At the r²SCAN level, MnIrPtAl (I-4m2) (remark: metallic, and in good metals electrons carry most of the heat) shows a B/G of 2.27, a compressional wave velocity of 4.99 km s⁻¹, a transverse elastic wave velocity v_t of 2.63 km s⁻¹, an average elastic wave velocity v_m of 2.94 km s⁻¹, a Debye temperature (Θ_D) of 362 K and an amorphous limit of the lattice thermal conductivity of 0.98 W/m-K.